First-principles data

r2SCAN+U+rVV10 run on Sr2CuTeO6 in I4/m finished: relative weight of four-phonon processes in the scattering of heat-conducting phonons at 300 K (r2SCAN+U Boltzmann transport) = 12.0 %, mean free path at which the normalized cumulative κph reaches 0.5 at 300 K in r²SCAN+U BTE calculations = 13.8 nm
r2SCAN+U run on Fe2WO6 in P42/mnm, temperature: 300 finished: relative weight of four-phonon processes in the scattering of heat-conducting phonons at 300 K (r2SCAN+U Boltzmann transport) = 10.6 %, mean free path at which the normalized cumulative κph reaches 0.5 at 300 K in r²SCAN+U BTE calculations = 26.8 nm, enhancement of lattice thermal conductivity by isotopic purification at 300 K (r2SCAN+U) = 0.53 %
r2SCAN+U run on RbCu₅V₃O₁₃ in No. 2, temperature: 300 finished: relative weight of four-phonon processes in the scattering of heat-conducting phonons at 300 K (r2SCAN+U Boltzmann transport) = 14.1 %, mean free path at which the normalized cumulative κph reaches 0.5 at 300 K in r²SCAN+U BTE calculations = 19.5 nm
r2SCAN+U run on Cu₂NiSiO₅ in No. 15, temperature: 300 finished: relative weight of four-phonon processes in the scattering of heat-conducting phonons at 300 K (r2SCAN+U Boltzmann transport) = 7.7 %, mean free path at which the normalized cumulative κph reaches 0.5 at 300 K in r²SCAN+U BTE calculations = 12.4 nm
r2SCAN+U+rVV10 run on CuMnCl₃ in No. 148 finished: relative weight of four-phonon processes in the scattering of heat-conducting phonons at 300 K (r2SCAN+U Boltzmann transport) = 13.0 %, mean free path at which the normalized cumulative κph reaches 0.5 at 300 K in r²SCAN+U BTE calculations = 29.3 nm
r2SCAN+U run on Mg₄VO₅ in No. 12, temperature: 300 finished: relative weight of four-phonon processes in the scattering of heat-conducting phonons at 300 K (r2SCAN+U Boltzmann transport) = 6.3 %, mean free path at which the normalized cumulative κph reaches 0.5 at 300 K in r²SCAN+U BTE calculations = 47.3 nm
r2SCAN+U run on CuHgMn₂O₆ in No. 12, temperature: 300 finished: relative weight of four-phonon processes in the scattering of heat-conducting phonons at 300 K (r2SCAN+U Boltzmann transport) = 8.0 %, mean free path at which the normalized cumulative κph reaches 0.5 at 300 K in r²SCAN+U BTE calculations = 70.3 nm
r2SCAN+U+rVV10 run on ScTe₂ in No. 71 finished: relative weight of four-phonon processes in the scattering of heat-conducting phonons at 300 K (r2SCAN+U Boltzmann transport) = 5.5 %, mean free path at which the normalized cumulative κph reaches 0.5 at 300 K in r²SCAN+U BTE calculations = 21.1 nm, vdW-corrected r²SCAN+U gain in phonon thermal conductivity at 300 K with all elements monoisotopic = 1.2 %
r2SCAN+U run on SrCu₃Sn₄O₁₂ in No. 204 finished: relative weight of four-phonon processes in the scattering of heat-conducting phonons at 300 K (r2SCAN+U Boltzmann transport) = 5.1 %
r2SCAN+U run on Li₂NiO₃ in No. 12 finished: relative weight of four-phonon processes in the scattering of heat-conducting phonons at 300 K (r2SCAN+U Boltzmann transport) = 12.8 %
r2SCAN+U+rVV10 run on n = 3 Ruddlesden-Popper Ca₄Ti₃O₁₀ finished: relative weight of four-phonon processes in the scattering of heat-conducting phonons at 300 K (r2SCAN+U Boltzmann transport) = 7.7 %, mean free path at which the normalized cumulative κph reaches 0.5 at 300 K in r²SCAN+U BTE calculations = 12.7 nm
r2SCAN+U run on CaFe₃O₅ in No. 63, temperature: 300 finished: relative weight of four-phonon processes in the scattering of heat-conducting phonons at 300 K (r2SCAN+U Boltzmann transport) = 8.4 %, mean free path at which the normalized cumulative κph reaches 0.5 at 300 K in r²SCAN+U BTE calculations = 22.6 nm